First-principles data

We ran PBEsol on HSE06 geometries on Ag on Ga's site in wurtzite GaN in P63mc (charge -1, spin 1/2, about C3v symmetry, nucleus: Ga with 4 N at 1.88 to 1.96 Å, 3.87 Å from the atom with the most spin, mean of 6 alike) (remark: the isotropic part lacks core polarization) and found that its gallium-69 contact hyperfine constant is -7.71 MHz and its axial hyperfine coupling constant b of ⁶⁹Ga (with A∥ = a + 2b) is 0.31 MHz.

When the gas-phase dissociative ionization e⁻ + NbF5(NMe3) → NbF5 + NMe3⁺ + 2 e⁻ is calculated with r²SCAN-D4//ωB97X-D3(BJ) (remark: not checked against measurements), the reaction threshold energy from thermochemistry at 0 K is 8.71 eV.

We ran r²SCAN+rVV10 on a free-standing ZrO₂ slab (parent phase: monoclinic P21/c, orientation: (-111), cation layers: 6) (bare, Y_Zr (1) with H_i (1) per 44 Å² cell, both in the first subsurface cation layer) (remark: not checked against measurements) and found that its E_sol relative to bixbyite Y₂O₃ and H₂O (taken up) and monoclinic ZrO₂ (given off) is -0.006 eV per Y and its doping-induced change in the vacuum level difference (dopant-side surface minus opposite surface) is 0.08 eV.

When a 4-atom Fe cluster on Rh(111) (unreacted with the surface) is calculated with RPBE (remark: the same calculation in r2SCAN+rVV10 missed its lab check), the E_upright/heaped − E_flat is 0.86 eV.

When the pre-reactive complex in the gas-phase insertion reaction of Al(CH₃)₂Cl with GeH₂ to give Al(GeH₂CH₃)(CH₃)Cl (singlet spin state) is calculated with ωB97X-D3(BJ), the ΔS with respect to the free reactants at 298 K and 1 bar is -160.8 J/(mol K), the Cl–Ge bond length (additional bond between the reactants) is 2.38 Å, the Cl-Ge Mayer bond order (extra bond between the reactants) is 0.59 and the sum of Hirshfeld charges on the atoms of the first reactant is -0.05 e.

We ran r²SCAN ΔSCF on a Ga atom (neighbours O at 1.81, 1.83, 1.89 and 1.91 Å; nearest metal Ga at 2.63 Å; 2.86 Å from the defect) at an O vacancy (charge +2; the missing O was bonded to 2 In, 1 Ga and 1 Zn; nearest metals Zn at 2.3 Å, In at 2.5 Å, In at 2.7 Å, Ga at 2.9 Å and In at 3.1 Å) in amorphous mixed oxide of indium, gallium and zinc in the atomic proportions 3:1:1 (remark: not checked against measurements; a learned potential made the glass; without the cell's charged background, about 0.2 eV higher per unit of positive charge) and found that its XPS chemical shift ΔEb of the Ga 2p level relative to its mean in the defect-free film is 0.21 eV.

We ran DFT (PBEsol) on the band of the bend of CH bonded to three C (mixed with the motion of the slab's own bonds; 8 modes per cell) at the reacting site after the step C-H* + Hf(NMe2)4 → C-Hf(NMe2)3* + HNMe2 on H-passivated diamond(111) with a single H on each top-layer C (cell covering 0.9 square nanometres) (remark: not checked against measurements; the product may have lower forms) and found that its out-of-plane IR intensity per cell is 0.6 km/mol.

When surface decomposition of CH₂N* to HCN* + H* on the Al termination of Ni₂Al₃(10-11) is calculated with r²SCAN+rVV10//rev-vdW-DF2 (remark: the same calculation in rev-vdW-DF2 missed its lab check), the ETS − EIS, with the adsorbed reactant as initial state is 1.31 eV.

We ran HSE06-D3(BJ)//r²SCAN+rVV10 on the reaction AsH3(g) + Cl* → AsH2* + HCl(g) (exchange with a surface group; the molecule's H atom bonds to the surface group's Cl atom, and the rest of the molecule stays on the surface) at a surface Ga atom on otherwise clean GaAs(001)-c(4×4)α (H-capped neighbouring As, middle dimer of the block, lateral cell 1.28 nm²) (remark: not checked against measurements; includes a rearrangement after desorption) and found that its E_des (product) is -0.15 eV.

We ran rev-vdW-DF2//r²SCAN+rVV10 on the etch step (*Si)SnF3 + F(g) → *Si• + SnF4(g) (F• breaking the last Sn-Si back bond, from the Sn side; once the site has reacted with 2 F2; Sn in place of the reacting Si atom) on Si(100)-(2×1) slab fully F-capped at the dimers, one F per dimer atom (simulation cell with a 1.18 nm² cross-section parallel to the surface) (remark: not checked against measurements) and found that its net reaction energy including product desorption, relative to the separated reactants is -2.45 eV.

We ran HSE06 hybrid DFT on V_Si near the interface of SiO₂ on the 4H polytype of SiC, (11-20) face (on the 4H-SiC side, 2.3 Å from interface 1, site with 4 C nearest neighbors) (remark: one site in one model; this method missed its lab check) and found that its Fermi contact term of the C-13 hyperfine interaction on the highest-spin-density atom, charge state -2 is 57.9 MHz.

We ran PBE0-D3(BJ) on r²SCAN+rVV10 geometries on one Ne atom in ZrSiO₄ with an amorphous structure (lowest-energy interstitial site of one cell, centre 2.48 Å from the nearest pristine host atom, shortest contact with the host Ne···O 2.60 Å) (remark: not checked against measurements; a learned potential made the glass) and found that its incorporation energy relative to the isolated gas species (negative if bound) is 0.08 eV.